At the DFT (PBEsol) level, Mg6TiO8 in Fm-3m, #225 (uniaxial ε_[001] = +2%, ε⊥ = 0) (remark: doubtful) shows an effective mass of electrons of 2.81 m_e.
At the mBEEF level, KAlSiO4 in I-4, #82 (-1% (001) biaxial strain) shows an effective mass of electrons of 0.54 m_e.
At the HISS level, C2H5N3O3 in Cc, #9 shows an effective mass of electrons of 1.92 m_e.
According to r²SCAN+D3(BJ), C14N2H6TeSe in P1, #1 (remark: doubtful) has an effective mass of electrons of 0.41 m_e.
According to LAK, LiCrS2 in C2/m, #12 has an effective mass of electrons of 0.77 m_e.
At the HSE06+D3 level, SrPtCl6 in R-3m, #166 (remark: doubtful: it relaxed to a cell whose proportions differ from the given one's by over 8%) shows an effective mass of electrons of 0.43 m_e.
According to MVS, LiNbIrIn in F-43m, #216 has an effective mass of electrons of 0.35 m_e.
At the r²SCAN+rVV10 level, 2H-WTe2 (at 3 GPa) shows an effective mass of electrons of 0.39 m_e.
According to DFT (PBEsol), Ba2LaTaO6 in R-3, #148 (remark: doubtful: the cell's symmetry or starting geometry may have kept it from a lower structure) has an effective mass of electrons of 0.84 m_e.
According to TASK, GeFBr in C2/m, #12 (remark: doubtful) has an effective mass of electrons of 0.62 m_e.
According to WC, MgAg2SiSSe3 in Cm, #8 has an effective mass of electrons of 0.14 m_e.
At the DFT (PBEsol) level, CsPo in Pbam, #55 (+3% (001) biaxial strain) shows an effective mass of electrons of 0.64 m_e.
At the HSE06+D3(BJ) level, Hf2PtS2Se4 in Cm (-2% uniaxial strain along [001]) shows an effective mass of electrons of 1.23 m_e.
At the rVV10 level, C3Br3N3 in C2/c, #15 (constrained to the C3Cl3N3 lattice) shows an effective mass of electrons of 1.52 m_e.
At the DFT-LDA level, AlGa3O6 in R3, #146 (+2% (0001) biaxial strain) shows an effective mass of electrons of 0.26 m_e.
According to r2SCAN meta-GGA, Pb2Cd4SSe5 in P3m1, #156 has an effective mass of electrons of 0.22 m_e.